DFT results

r2SCAN meta-GGA gives CeMgRuRh (space group Pmmm, orthorhombic) a mean interband ε2 from 800 to 2500 nm of 31. r2SCAN meta-GGA gives Ti5TaRu4 (space group P4/mmm) a mean interband ε2 from 800 to 2500 nm of 31. r2SCAN meta-GGA gives Zr₂NbBi (space group P4/mmm, tetragonal) a mean interband ε2 from 800 to 2500 nm of 30. r2SCAN+rVV10 predicts that Sr₂PtSb₂ (space group C2/m, monoclinic) has a mean interband ε2 from 800 to 2500 nm of 13. r2SCAN meta-GGA predicts that Sc₅ZrAs₆ (space group C2/m, monoclinic) has a mean interband ε2 from 800 to 2500 nm of 7.6. r2SCAN meta-GGA predicts that YPtP (space group P6₃/mmc, hexagonal) has a mean interband ε2 from 800 to 2500 nm of 22. r2SCAN meta-GGA predicts that ZrTiCSe (space group P3̄m1, trigonal) has a mean interband ε2 from 800 to 2500 nm of 34. r2SCAN meta-GGA gives Y4HfPd15 (space group P4/mmm) a mean interband ε2 from 800 to 2500 nm of 6.9. r2SCAN meta-GGA gives Zr₂IrAl₈ (space group P4/mmm, tetragonal) a mean interband ε2 from 800 to 2500 nm of 28. r2SCAN meta-GGA predicts that Y₃Cu₃Al₈ (space group Immm, orthorhombic) has a mean interband ε2 from 800 to 2500 nm of 34. r2SCAN meta-GGA gives Sc₃Co (space group Pnma, orthorhombic) a mean interband ε2 from 800 to 2500 nm of 29. r2SCAN meta-GGA gives Mo12Ga2AlSi (space group Pmmm) a mean interband ε2 from 800 to 2500 nm of 48. r2SCAN meta-GGA predicts that Dy₄Co₃Ga₁₆ (space group P4/mmm, tetragonal) has a mean interband ε2 from 800 to 2500 nm of 36. r2SCAN meta-GGA predicts that Nb3Ir4Zn (space group P4/mmm) has a mean interband ε2 from 800 to 2500 nm of 21. r2SCAN meta-GGA predicts that Sr₃Mg₂Zn (space group P4/mmm, tetragonal) has a mean interband ε2 from 800 to 2500 nm of 21. r2SCAN meta-GGA gives Ta3NiC (space group Cmcm) a mean interband ε2 from 800 to 2500 nm of 36. r2SCAN meta-GGA predicts that Y₂CrAuC (space group P4/mmm, tetragonal) has a mean interband ε2 from 800 to 2500 nm of 16. r2SCAN meta-GGA predicts that La3Pd4Sb4 (space group Immm) has a mean interband ε2 from 800 to 2500 nm of 24. r2SCAN meta-GGA gives Rh₄Pt₅Cu (space group P4/mmm, tetragonal) a mean interband ε2 from 800 to 2500 nm of 83. r2SCAN meta-GGA gives ZrIr4Sn6 (space group I-42m) a mean interband ε2 from 800 to 2500 nm of 20. r2SCAN meta-GGA predicts that YNi₄P₃ (space group P4/mmm, tetragonal) has a mean interband ε2 from 800 to 2500 nm of 19. r2SCAN meta-GGA predicts that ThAsSe (space group P4/nmm, tetragonal) has a mean interband ε2 from 800 to 2500 nm of 3.5. r2SCAN+rVV10 gives TlMn₃S₆ (space group P3̄m1, trigonal) a mean interband ε2 from 800 to 2500 nm of 15. r2SCAN+rVV10 gives SnNb₄Se₈ (space group C2/m, monoclinic) a mean interband ε2 from 800 to 2500 nm of 5.2. r2SCAN meta-GGA gives TiMoP₂ (space group Imm2, orthorhombic) a mean interband ε2 from 800 to 2500 nm of 26. r2SCAN meta-GGA gives SrAgSn₃ (space group Cmcm, orthorhombic) a mean interband ε2 from 800 to 2500 nm of 19. r2SCAN+rVV10 predicts that PtTeS (space group C2/m, monoclinic) has a mean interband ε2 from 800 to 2500 nm of 23. r2SCAN meta-GGA predicts that Ti₂InS (space group R3m, rhombohedral) has a mean interband ε2 from 800 to 2500 nm of 29. r2SCAN meta-GGA gives Ta2Ru5GaB2 (space group P4/mbm) a mean interband ε2 from 800 to 2500 nm of 16. r2SCAN meta-GGA gives YPtSi₂ (space group Immm, orthorhombic) a mean interband ε2 from 800 to 2500 nm of 21. r2SCAN meta-GGA gives PdAg₆Au₅ (space group C2/m, monoclinic) a mean interband ε2 from 800 to 2500 nm of 11. r2SCAN meta-GGA predicts that Hf₃Zn₂Al₄ (space group C2/m, monoclinic) has a mean interband ε2 from 800 to 2500 nm of 22.